## wolframite-type InNbO4
optB86b-vdW results
remark: doubtful: it includes the strain energy of another functional's geometry
formation energy: -2.36 eV per atom

## Pd7 V1 (I4/mmm, #139)
r2SCAN results
formation energy: -0.18 eV per atom

## Pd3 Zn1 (P-6m2, #187)
HSE06 results
formation energy: -0.35 eV per atom

## ordered SnS0.25Te0.75 (C2/m, #12)
PET-OMat-S (machine-learned potential) results
formation energy: -0.31 eV per atom

## Mo2 Ru1 (P-3m1, #164)
PET-MAD-S 1.6 (machine-learned potential) results
formation energy: 0.11 eV per atom

## I2 Sr2 Te1 (P-3m1, #164)
MS1 results
remark: doubtful: it includes the strain energy of another functional's geometry
formation energy: -1.90 eV per atom

## Br3 Cl1 Li2 Zn1 (Cm, #8)
r2SCAN results
formation energy: -1.60 eV per atom

## Pt5Au4 (I4/mmm)
BEEF-vdW results
formation energy: 0.05 eV per atom

## RbBaSb (P63/mmc)
r2SCAN results
formation energy: -0.78 eV per atom

## Ga2 Na1 Rb1 Si2 (P4mm, #99)
BEEF-vdW results
formation energy: 0.01 eV per atom

## As2 Cr1 Hf1 (P-3m1, #164)
LDA results
remark: doubtful: it includes the strain energy of another functional's geometry
formation energy: -0.51 eV per atom

## Cu1 K1 Te1 (P63/mmc, #194)
PBEsol results
formation energy: -0.56 eV per atom

## I6 Na1 Rb1 Te1 (P312, #149)
PET-MAD-S 1.6 (machine-learned potential) results
remark: doubtful: it relaxed to a cell whose proportions differ from the given one's by over 8%
formation energy: -0.95 eV per atom

## Ga1 In1 S1 Te1 (Pm, #6)
PBEsol results
formation energy: -0.36 eV per atom

## Cu1 La2 Sr1 (P4mm, #99)
PET-OMat-S (machine-learned potential) results
formation energy: -0.01 eV per atom

## In2 O8 Sb1 W1 (Cmmm, #65)
r2SCAN results
formation energy: -1.88 eV per atom